an N dangling bond (backed by two Ga and one Al) near the interface of SiO2 on the polar faces of Al0.25Ga0.75N (0.8 Å into the Al0.25Ga0.75N from interface 2, the N face, (000-1), of Al0.25Ga0.75N against SiO2, total charge 0, reaction: N• + H2 → N-H + H) was studied in RPBE (remark: one path at one site in one model; the start is hardly a minimum; the top is that of the reactants' approach, before the bond breaks; the reactants have a lower arrangement; not checked against measurements), where its forward barrier equals 0.00 eV.

Within harmonic transition-state theory on RPBE//rev-vdW-DF2, the reaction TiCpCl3* → Ti(cyclo[CCHCHCHCH])Cl3* + H* on Al-terminated Al3Ti(110) precovered with 17.1 H per nm² (1.4 nm² surface supercell) (remark: the surface itself rearranges; the layer rearranges into a higher form than its reference, and a lower one may exist; the search may have missed a lower arrangement of the layer; any barrier to entering the layer is left out; may be too fast, as any rise to the separated fragments isn't counted) is found to have a log10 of the reaction probability per collision from the gas (300 °C, if the layer doesn't block it) of -18.0.

the F-transfer step from adsorbed PF2O to the Pt(111) surface, PF2O* → PFO* + F* was studied in r2SCAN+rVV10//rev-vdW-DF2 (remark: not checked against measurements), where its reaction energy (each species adsorbed separately) equals 1.00 eV.

A W atom (in C5O5W; bonded to 5 C, and to O of the surface) of the adsorbed product of the step W(CO)6 → W(CO)5* + CO on α-cristobalite SiO2(101) slab with single (Q3) silanols at a coverage of 4.9 nm⁻² (θ = 0.61 nm⁻²) was studied in r2SCAN ΔSCF on r2SCAN+rVV10 geometries (remark: its lab check passed, but had no case like this; its calibration, in a metal, may not carry over; the product may have lower forms; less sure for a transition metal in a compound), where its core-level W 4f7/2 binding energy (from the vacuum level of the adsorbate-free surface, calibrated to one measured line) equals 37.14 eV.

N_B in hexagonal BN (at the measured lattice, charge +1, spin 1/2, about D3h symmetry, nucleus: B with 3 N at 1.42 to 1.48 Å, 2.5 Å from the atom with the most spin, mean of 6 alike) was studied in DD-PBE0 on HSE06 geometries, where its isotropic ¹¹B hyperfine coupling a equals -3.62 MHz, its axial ¹¹B hyperfine coupling b (A∥ = a + 2b) equals 0.81 MHz, its quadrupole coupling eQVzz/h of ¹¹B equals 3.45 MHz and its net spin on the atom (in its Voronoi cell) equals 0.011 electrons.

Within ωB97M-V/SMD//B3LYP-D4, aqueous Si-O scission with OH⁻ as the etching species (Si(OSiH3)F2-OSiH3 cluster for SiO2) (no additional explicit waters, 1 M etchant, associative pathway) (remark: this method missed its lab check; with so few waters the barrier may be far off) is found to have a Gibbs energy barrier at 25 °C (largest rise from the reactants or any minimum reached first) of 71.7 kJ/mol and a log10 of the Eyring rate per bond in s⁻¹ (25 °C, 1 mol/L of etchant) of 0.2.

Within PBEsol, the antipolar Pbca phase of Hf0.25Zr0.75O2 with Ba substituted on 3.12% of the cation sites and 1.56% of the O sites vacant for charge compensation (stress-free, Zr24Hf7BaO63 SQS supercell, one configuration) (remark: not checked against measurements) is found to have a calculated band gap (counting any defect levels) of 3.78 eV.

the WCl6 adsorbate on a tetragonal WSi2(112) slab with Si termination and a pre-existing H adlayer of 7.2 atoms nm⁻² (1.24 nm² surface supercell) was studied in rev-vdW-DF2 (remark: this method missed its lab check on clean surfaces; the layer rearranges into a higher form than its reference, and a lower one may exist; a ligand has nearly left the adsorbed molecule; an adsorbed state may be short-lived), where its change in adsorption energy from the clean surface (positive if weaker) equals 0.35 eV.

Within r2SCAN, the Va_O-Ca_Ga associate in β-Ga2O3 (charge +1, on the Ga site with 4 O at 1.84–1.87 Å, the O site with 3 Ga at 1.84–1.94 Å and the Ga site with 6 O at 1.94–2.07 Å) (remark: such values missed their lab check) is found to have an initial-state O 1s binding-energy shift from the perfect crystal (one atom 3.5 Å from the defect's centre) of 0.21 eV, an initial-state O 1s binding-energy shift from the perfect crystal (one atom 3.7 Å from the defect's centre) of -0.17 eV, an initial-state O 1s binding-energy shift from the perfect crystal (one atom 3.8 Å from the defect's centre, the lower in value of 2 sorts there) of 0.42 eV, an initial-state O 1s binding-energy shift from the perfect crystal (one atom 3.8 Å from the defect's centre, the higher in value of 2 sorts there) of 0.55 eV, an initial-state O 1s binding-energy shift from the perfect crystal (one atom 3.9 Å from the defect's centre) of 0.93 eV and an initial-state O 1s binding-energy shift from the perfect crystal (one atom 4.2 Å from the defect's centre) of 0.72 eV.

A C atom (bonded to 3 H and C) of intact adsorbed EtCOOH on fluorinated monoclinic HfO2(-111), with 18.3 F per nm² (coverage 0.76 per nm²) was studied in r2SCAN ΔSCF on r2SCAN+rVV10 geometries (remark: not checked against measurements; the surface is metastable, as it has a lower form; a bond of the surface opens), where its core-level C 1s binding-energy shift (relative to C bonded to 3 H and C in gaseous EtCOOH) equals 0.05 eV, its initial-state part of the C 1s shift (relative to C bonded to 3 H and C in gaseous EtCOOH) equals 1.04 eV and its final-state (screening) part of the C 1s shift (relative to C bonded to 3 H and C in gaseous EtCOOH) equals -0.99 eV.

Within HSE06, a twofold-coordinated N with a dangling bond (bonded to two Si) near Si3N4/Al0.25Ga0.75N interfaces on polar Al0.25Ga0.75N faces (2.7 Å into the amorphous Si3N4 from interface 1, the metal face, (0001), of Al0.25Ga0.75N against Si3N4, total charge +1, reaction: among the atoms of N-H + H on an anion, a step that breaks Al-H, N-H and N-H and forms H-H and N-H) (remark: one path at one site in one model; not checked against measurements) is found to have an energy of the initial state relative to the neutral dangling bond alone, H2 in the gas and a hole at the valence edge of Al0.25Ga0.75N of -4.31 eV and an energy of the final state relative to the neutral dangling bond alone, H2 in the gas and a hole at the valence edge of Al0.25Ga0.75N of -4.19 eV.

Within LAK on r2SCAN geometries, an O atom (bonded to 1 In and 2 Ga; to 2 Ga without the defect; 3.13 Å from the defect) at an O vacancy holding one H (charge -1; as H on metal; the missing O was bonded to 3 Ga; nearest metals Ga at 1.5 Å, Ga at 2.1 Å, Ga at 2.4 Å, Ga at 3.7 Å and Ga at 3.8 Å) in In-Ga-Zn oxide (amorphous, 1:4:1 metal atomic ratio) (remark: such values missed their lab check; a learned potential made the glass; metals trap two of the electrons, and in HSE06 such forms are almost never as stable as charge +1) is found to have a quadrupole coupling C_Q of ¹⁷O of 5.30 MHz.

Within detailed balance with unit sticking on r2SCAN+rVV10//rev-vdW-DF2, SiBrI3/Mo5Si3(110) (Si-terminated) (remark: the same calculation in rev-vdW-DF2 missed its lab check on binding energies) is found to have a log10 of the desorption rate constant in s⁻¹ (200 °C) of -8.4, a log10 of the desorption rate constant in s⁻¹ (300 °C) of -3.9 and a log10 of the desorption rate constant in s⁻¹ (400 °C) of -0.8.

Within rev-vdW-DF2, the reaction MoOCl3* → MoOCl2* + Cl* on Mo(110) precovered with 10.7 CO per nm² (1.12 nm² cell) (remark: this method missed its lab check on clean surfaces' barriers; an adsorbed state may be short-lived; it may split as it lands; the saddle has no imaginary mode on a rigid slab; the top lies below the separated reactants or products) is found to have an activation barrier from the adsorbed reactant of -0.09 eV.

gaseous Mn(EtCp)(OH) (name: (ethylcyclopentadienyl)(hydroxo)manganese) was studied in ωB97M-V without VV10//ωB97X-D3(BJ), where its dipole moment equals 1.34 D.

Within r2SCAN-D4//ωB97X-D3(BJ), the gas-phase protolysis Nb((CH3)3CN)(N(CH3)2)3 + H2O2 → Nb((CH3)3CN)(N(CH3)2)2(OOH) + HN(CH3)2 (remark: the same calculation in ωB97M-V missed its lab check on transition metals' reaction enthalpies) is found to have a reaction enthalpy at 298 K of -74.4 kJ/mol.

Within HSE06, an O vacancy near the interface of amorphous Al2O3 on bixbyite In2O3(001) (5.1 Å into the amorphous Al2O3 from interface 2, at a site bonded to 3 Al) (remark: one site in one model; a nearby site is lower; a lower state of another sort isn't counted; the defect moves or rebonds away from this site; a lower structure may be missing; this method missed its lab check) is found to have an effective correlation energy U (charge +1) of -0.86 eV.

An ordered monolayer of the carboxylic acid C9H18O2 (R-COOH → RCOO* + ½ H2, R = octyl) on clean θ-TaN(0001) (Ta-terminated) (Γ = 5.38 molecules nm⁻², 2/cell) was studied in BEEF-vdW on rev-vdW-DF2 geometries (remark: this kind of calculation missed its lab check; such changes were mostly too negative; a carboxylate has bent over, and binds through its carbon too), where its change in work function on coating equals -1.59 eV.

Within rev-vdW-DF2, the reaction Cu(P(CH3)3)Cp(g) + 15/2 N2O(g) → Cu(s) + P(CH3)3(g) + 5 CO(g) + 15/2 N2(g) + 5/2 H2O(g) (remark: this method missed its lab check, putting depositions too far uphill) is found to have an electronic reaction energy of -12.86 eV, a reaction free energy with each gas at 1 bar (200 °C) of -19.09 eV, a reaction free energy with each gas at 1 bar (300 °C) of -20.25 eV and a reaction free energy with each gas at 1 bar (400 °C) of -21.41 eV.

Within G0W0@ωB97X-D3(BJ)//ωB97X-D3(BJ), gaseous Co(OMe) (name: methoxocobalt) (remark: not checked against measurements; a ground state's spin is unsure; spin-contaminated) is found to have a binding energy of occupied level 1 (counted from the highest, with levels of like energy grouped) of 7.4 eV, a binding energy of occupied level 2 (counted from the highest, with levels of like energy grouped) of 8.9 eV, a binding energy of occupied level 3 (counted from the highest, with levels of like energy grouped) of 8.9 eV, a binding energy of occupied level 4 (counted from the highest, with levels of like energy grouped) of 9.1 eV, a binding energy of occupied level 5 (counted from the highest, with levels of like energy grouped) of 9.8 eV and a binding energy of occupied level 6 (counted from the highest, with levels of like energy grouped) of 10.1 eV.

interstitially incorporated C close to where the Al2O3 film meets the 4H-SiC(0001) substrate (4.4 Å into the amorphous Al2O3 from interface 2, the C face, (000-1), of 4H-SiC against Al2O3, bonded to 1 Al + 2 O at charge +2, bonded to 3 Al + 1 O at charge -2, Fermi level at the VBM of 4H-SiC, against graphite) was studied in HISS (remark: one site in one model; includes a wider rearrangement of the stack; not checked against measurements), where its formation energy (charge +2) equals 0.60 eV, its formation energy (charge 0) equals 4.25 eV and its formation energy (charge -1) equals 6.40 eV.

Within optB88-vdW//rev-vdW-DF2, the reaction AlH3Cl* → AlH3* + Cl* on Al/Cu-terminated θ-CuAl2(101) (remark: this method puts whole depositions too far uphill) is found to have a reaction energy (each species adsorbed separately) of -0.19 eV.

Within r2SCAN on HSE06 geometries, Ir_i in beta-Si3N4 (charge +2, spin 1/2, about Ci symmetry, nucleus: N with 3 Si at 1.78 to 1.80 Å and 1 Ir at 2.26 Å, 2.26 Å from the atom with the most spin, mean of 2 alike) (remark: in a test radical the isotropic part was over 25% off the all-electron value) is found to have an isotropic ¹⁴N hyperfine coupling a of 1.66 MHz and an axial ¹⁴N hyperfine coupling b (A∥ = a + 2b) of 0.32 MHz.

An O atom (bonded to 2 Ga and 1 Zn; 2.05 Å from the defect) at an O vacancy (charge +2; the missing O was bonded to 2 Ga and 1 Zn; nearest metals Ga at 1.8 Å, Zn at 2.3 Å, Ga at 2.4 Å, Ga at 3.1 Å and Ga at 3.1 Å) in a-Ga-Zn-O (cation ratio Ga:Zn = 2:1) was studied in r2SCAN (remark: not checked against measurements; a learned potential made the glass; without the cell's charged background, about 0.2 eV higher per unit of positive charge; with the core hole its sign may differ), where its initial-state O 1s binding-energy shift (relative to its element's mean in the defect-free film) equals 0.44 eV and its initial-state O 1s binding-energy shift (relative to the same atom without the defect) equals 0.59 eV.

Ta(NtBu)(NEt2)3 adsorbed on Ge(100)-(2×1), with one H on each dimer atom (adsorbed as the whole molecule, 0.39 per square nanometre) was studied in ωB97M-V//r2SCAN+rVV10 (remark: not checked against measurements), where its adsorption energy (negative if bound) equals -1.00 eV.

Within HSE06 on r2SCAN geometries, an In atom (bonded to 6 O; 2.87 Å from the defect) at interstitial H (charge -1; as a hydroxyl; nearest metals Zn at 2.3 Å, In at 2.5 Å, In at 2.7 Å, In at 2.8 Å and In at 2.9 Å) in amorphous In-Zn oxide (In:Zn = 2:1) (remark: such values missed their lab check, which had only other elements; a learned potential made the glass; it may ionize in a larger cell; metals trap two of the electrons, and in HSE06 such forms are almost never as stable as charge +1) is found to have a quadrupole coupling C_Q of ¹¹⁵In of -163 MHz.

A Zn atom (bonded to 4 O; to 5 O without the defect; 2.44 Å from the defect) at an O vacancy (charge +2; the missing O was bonded to 1 In, 2 Ga and 1 Zn; nearest metals In at 2.3 Å, Zn at 2.4 Å, Ga at 2.6 Å, Ga at 2.7 Å and Ga at 3.1 Å) in In-Ga-Zn oxide (amorphous, 3:2:1 metal atomic ratio) was studied in r2SCAN (remark: not checked against measurements; a learned potential made the glass; without the cell's charged background, about 0.2 eV higher per unit of positive charge; with the core hole its sign may differ), where its initial-state Zn 1s binding-energy shift (relative to its element's mean in the defect-free film) equals 0.24 eV and its initial-state Zn 1s binding-energy shift (relative to the same atom without the defect) equals 0.32 eV.

Within r2SCAN, the Ge_Si-Au_Si associate in Si (net spin moment: 3 μB for charge 0, 2 μB for charge -1, metastable defect configuration for charge -1) (remark: the spin is unsure; the pair isn't bound at some charges; such values missed their lab check) is found to have an emission width at 0 K (hole capture at charge -1) of 0.10 eV.

layered hexagonal (held flat) Al0.67Sc0.33N with C on 2.08% of the anion sites and O on 2.08% of the anion sites (stress-free, one quasi-random Al32Sc16CN46O cell) was studied in PBEsol (remark: the same calculation in HSE06 missed its lab check), where its calculated band gap (counting any defect levels) equals 1.10 eV.

the reaction Ru(hfac)2(CO)2(g) + 18 H2O(g) → Ru(s) + 12 CO2(g) + 13 H2(g) + 12 HF(g) (hfac: hexafluoroacetylacetonate) was studied in RPBE//rev-vdW-DF2 (remark: this method missed its lab check, putting depositions too far uphill), where its electronic reaction energy equals -2.50 eV, its reaction free energy with each gas at 1 bar (200 °C) equals -16.37 eV, its reaction free energy with each gas at 1 bar (300 °C) equals -18.67 eV and its reaction free energy with each gas at 1 bar (400 °C) equals -21.00 eV.

Within HSE06, the Va_Al-Mg_Al associate in α-Al2O3 (R-3c) (charge-state-specific ground-state geometry) (remark: the pair may not be bound; the supercell may bias an open shell's anisotropy; not checked against measurements) is found to have a change in formation energy at a hydrostatic volume change of -1.5% (charge -2, Fermi level at the valence band top) of 233 meV, a change in formation energy at a hydrostatic volume change of +1.5% (charge -2, Fermi level at the valence band top) of -249 meV, a change in formation energy at -2% biaxial strain in the (001) plane (charge -2, Fermi level at the valence band top) of 142 meV, a change in formation energy at -1% strain under uniaxial stress along [100] in the most favourable orientation (charge -2, Fermi level at the valence band top) of 12 meV and a change in formation energy at +1% strain under uniaxial stress along [100] in the most favourable orientation (charge -2, Fermi level at the valence band top) of -150 meV.

A Zn atom (bonded to 4 O; 3.98 Å from the defect) at an O vacancy holding two H (charge +2; as one H on metal and a hydroxyl; the missing O was bonded to 1 Ga and 3 Zn; nearest metals Ga at 1.7 Å, Zn at 2.3 Å, Zn at 2.8 Å, Zn at 3.0 Å and Zn at 3.4 Å) in a-Ga-Zn-O (cation ratio Ga:Zn = 1:2) was studied in r2SCAN (remark: such values missed their lab check; a learned potential made the glass), where its quadrupole coupling C_Q of ⁶⁷Zn equals -26.9 MHz and its field-gradient asymmetry η equals 0.39.